First-principles data

At the HISS level, Ca2Cd15Al2Si6O32 (P-1) shows a calculated electronic band gap at the HISS level of 4.05 eV and a calculated HISS minimum direct gap minus fundamental gap of 0.00 eV.
At the HISS level, LiCaYMg3N4 (#156) shows a calculated electronic band gap at the HISS level of 3.75 eV and a calculated HISS minimum direct gap minus fundamental gap of 0.51 eV.
According to HISS, BeGa2O4 (#62) has a calculated electronic band gap at the HISS level of 6.60 eV and a calculated HISS minimum direct gap minus fundamental gap of 0.00 eV.
According to HISS, ordered Ga0.25Al0.75As0.5P0.5 (#5) has a calculated electronic band gap at the HISS level of 2.46 eV and a calculated HISS minimum direct gap minus fundamental gap of 0.00 eV.
According to HISS, CuAlSi2P4 (I-4) has a calculated electronic band gap at the HISS level of 1.95 eV and a calculated HISS minimum direct gap minus fundamental gap of 0.00 eV.
According to HISS, ordered Rb0.5K0.5CuTe (#164) has a calculated electronic band gap at the HISS level of 1.93 eV and a calculated HISS minimum direct gap minus fundamental gap of 0.00 eV.
At the HISS level, BaMg2Ga2N4 (#83) shows a calculated electronic band gap at the HISS level of 3.54 eV and a calculated HISS minimum direct gap minus fundamental gap of 0.00 eV.